## aqueous conversion of [Cu(C2H8N2)(OH)] (distorted T-shaped, singlet, ligand bound by 2 amine N) to [Cu(C2H8N2)(OH)] (linear, singlet, ligand bound by 1 amine N), ligand, in any protonation state: ethylenediamine
PBE0-D3(BJ)/SMD//B3LYP-D4 with no outer waters results
remark: not checked against measurements
standard Gibbs energy change at 25 °C: -1.8 kJ/mol